Calculated properties

With PBE+D3(BJ), we obtain for SbVTe4 [Pmn21] ((001)-plane biaxial strain: -3%) a calculated band gap of 0.0 eV.
With HSE06 hybrid DFT, we obtain for TaNbO5 [Pmm2] a calculated band gap of 3.3 eV.
With DFT-LDA, we obtain for GeSb2Te4 [R3m] a calculated band gap of 0.2 eV.
With DFT (PBEsol), we obtain for LaYAl2O6 [Pm] a calculated band gap of 2.1 eV.
Calculations on Zn4S3Se [Pm] with HSE06@PBE yield a calculated band gap of 3.0 eV.
With r2SCAN meta-GGA, we obtain for InGaAl2O6 [R3] (R3 order with 25% unlike pairs) a calculated band gap of 4.0 eV.
Calculations on SiGe [C2/c] (at 1 GPa) with MS2 yield a calculated band gap of 0.9 eV. Experiment gives Si0.5Ge0.5 (alloy, amorphous) an optical gap of 1.45 eV (film, hydrogenated a-Si,Ge:H, about 50 at.% Ge, glow discharge, Tauc plot).
With HSE06@PBE, we obtain for InGa2PAs2 [Imm2] ((001)-plane biaxial strain: -2%) a calculated band gap of 1.1 eV.
Calculations on Ag3CuI4 [R-3m] with HSEsol yield a calculated band gap of 1.5 eV.
Calculations on wurtzite GaN [P63mc] (+3.6% biaxial strain in the (11-20) plane, other dimensions held) with DFT (PBEsol) yield a calculated band gap of 1.3 eV. When unstrained GaN (wurtzite, P63mc) is measured, the band gap is 3.44 eV (300 K).
Calculations on SiO2 [P6222] (uniaxial strain ∥ [1-100]: +1.5%, transverse dimensions constant) with HSE06 hybrid DFT yield a calculated band gap of 7.4 eV. Experiment gives unstrained SiO2 (quartz, P3121) a band gap of 9.0 eV (approximate).
With HSE06@PBE, we obtain for KYSn2O6 [Amm2] (at 2.5 GPa) a calculated band gap of 3.4 eV.
Calculations on 3C-SiC with r2SCAN meta-GGA yield a calculated band gap of 1.8 eV. In the lab, it shows a band gap of 2.23 eV (3C).
With r2SCAN+D3(BJ), we obtain for GaAl2SbAs2 [I-4m2] a calculated band gap of 1.4 eV.
With LAK, we obtain for VReIrPt [Pmm2] (-4.5% biaxial strain in the (001) plane) a calculated band gap of 0.0 eV.
With PBE0@PBE, we obtain for Ga2AlP3 [P3m1] (+1% (11-20) biaxial strain, out-of-plane dimension fixed) a calculated band gap of 2.9 eV.
Calculations on CoFe [Cm] (+2.4% uniaxial strain along [100], other dimensions held) with DFT-LDA yield a calculated band gap of 0.0 eV. Measurements on unstrained CoFe (phase not stated) find a band gap of 0 eV (metallic, no gap).
Calculations on W4SeS7 [R3m] ((0001)-plane biaxial strain: -1%) with GFN1-xTB (tight binding) yield a calculated band gap of 1.7 eV.
Calculations on Hg5Sn [R32] with optB88-vdW yield a calculated band gap of 0.0 eV.
Calculations on CdI2-type PtSe2 ((0001)-plane biaxial strain: -1%) with optB88-vdW (remark: doubtful: it relaxed to a cell whose proportions differ from the given one's by over 8%) yield a calculated band gap of 0.0 eV. As measured, PtSe2 (1T, P-3m1) has a band gap of 0.62 eV (film, bilayer, scanning tunneling spectroscopy).
Calculations on Ga3SbAs2 [P3m1] with revPBE yield a calculated band gap of 0.0 eV.
With HSE06@PBE, we obtain for a sheet of CdI2 (-3% biaxial strain in its plane) a calculated band gap of 3.2 eV.
With LDA (VWN), we obtain for In3AlO6 [R3] a calculated band gap of 1.7 eV.
Calculations on TiO2 [P42/mnm] (cell parameters taken from SnO2) with PW91 yield a calculated band gap of 1.5 eV. In experiments on unstrained TiO2 (rutile, P42/mnm), the band gap is 3.1 eV (nominal reported gap).